At the r2SCAN+rVV10 level, Cu_1 on Al(111) shows a nearest-neighbor Al distance at the saddle point of the minimum-barrier hop of 2.33 Å, an adatom z coordinate at the saddle point of the easiest hop, with the clean surface's topmost atom at z = 0 of 1.60 Å and a magnitude of the adatom's Hirshfeld spin moment at the transition state of the lowest-barrier hop of 0.00 μB.